According to r2SCAN+U, triclinic RbAg2FeF8 (space group P-1) has an enthalpy of formation of -2.0 eV per atom.

According to r2SCAN meta-GGA, rhombohedral CaBeAsH (space group R-3m) has an enthalpy of formation of -0.8 eV per atom.

At the r2SCAN+U level, orthorhombic MgMn2O(PO4)2 (space group Pnma) shows an enthalpy of formation of -2.4 eV per atom.

According to r2SCAN+rVV10, monoclinic LaPrBr5 (space group P21/m) has an enthalpy of formation of -2.2 eV per atom.

According to r2SCAN meta-GGA, tetragonal LiCdZnF6 (space group P42nm) has an enthalpy of formation of -2.4 eV per atom.

According to r2SCAN+rVV10, monoclinic Fr2BeSe2 (space group C2/m) has an enthalpy of formation of -1.2 eV per atom.

At the r2SCAN meta-GGA level, rhombohedral CaPd4AlSn2 (space group R-3m) shows an enthalpy of formation of -0.7 eV per atom.

At the r2SCAN meta-GGA level, SrHfPt2 (space group P4/mmm) shows an enthalpy of formation of -1.0 eV per atom.

According to r2SCAN+rVV10, Rb2LiInBi2 (space group Ibam) has an enthalpy of formation of -0.5 eV per atom.

At the r2SCAN meta-GGA level, Ca2RhSbO6 (space group P21/c) shows an enthalpy of formation of -2.2 eV per atom.

According to r2SCAN meta-GGA, tetragonal Ca5Sn3 (space group I4/mcm) has an enthalpy of formation of -0.8 eV per atom.

According to r2SCAN+rVV10, monoclinic Cs2CdNp3S8 (space group Cm) has an enthalpy of formation of -1.6 eV per atom.

At the r2SCAN+rVV10 level, K5AgO2Te (space group P4/mmm) shows an enthalpy of formation of -1.2 eV per atom.

At the r2SCAN+rVV10 level, triclinic Sc6C2I11 (space group P-1) shows an enthalpy of formation of -1.3 eV per atom.

According to r2SCAN+rVV10, trigonal Rb2PtHgH6 (space group P-3m1) has an enthalpy of formation of -0.3 eV per atom.

At the r2SCAN meta-GGA level, tetragonal MgNbZn6 (space group P4/mmm) shows an enthalpy of formation of -0.1 eV per atom.

At the r2SCAN+rVV10 level, tetragonal AuSn4Sb5 (space group I4/mmm) shows an enthalpy of formation of 0.0 eV per atom.

According to r2SCAN meta-GGA, Cu5Cl7 (space group P-1) has an enthalpy of formation of -0.7 eV per atom.

According to r2SCAN meta-GGA, Mg3Hf2 (space group R-3m) has an enthalpy of formation of 0.0 eV per atom.

At the r2SCAN meta-GGA level, tetragonal LaAg3Zn (space group I4mm) shows an enthalpy of formation of -0.2 eV per atom.

At the r2SCAN+rVV10 level, rhombohedral platinous bromide (PtBr2) (space group R-3m) shows an enthalpy of formation of -0.3 eV per atom. Experimentally, PtBr2 (phase not stated) has a formation enthalpy of -82 kJ/mol (298 K).

At the r2SCAN+rVV10 level, C2H9N4O4P (space group Cc) shows an enthalpy of formation of -0.8 eV per atom.

At the r2SCAN meta-GGA level, orthorhombic Ni2Rh (space group Cmcm) shows an enthalpy of formation of 0.0 eV per atom.

According to r2SCAN meta-GGA, rhombohedral Li4NBr (space group R-3m) has an enthalpy of formation of -0.9 eV per atom.

According to r2SCAN meta-GGA, rhombohedral LiSc3Pu3S8 (space group R-3m) has an enthalpy of formation of -2.1 eV per atom.

According to r2SCAN meta-GGA, cubic Y12Fe6Al (space group Im-3) has an enthalpy of formation of 0.0 eV per atom.

According to r2SCAN+rVV10, orthorhombic CsHoZnSe3 (space group Cmcm) has an enthalpy of formation of -1.7 eV per atom.

At the r2SCAN+rVV10 level, triclinic C32H34N4O10 (space group P-1) shows an enthalpy of formation of -0.3 eV per atom.

According to r2SCAN meta-GGA, orthorhombic Cu2MgO4 (space group Cmcm) has an enthalpy of formation of -1.2 eV per atom.

According to r2SCAN meta-GGA, tetragonal La2Rh5Zn2Bi (space group P4/mbm) has an enthalpy of formation of -0.6 eV per atom.

At the r2SCAN+U level, monoclinic Na2Mn2Si2O7 (space group P21/c) shows an enthalpy of formation of -2.6 eV per atom.

At the r2SCAN meta-GGA level, monoclinic Ni2Zn (space group P2/m) shows an enthalpy of formation of -0.1 eV per atom.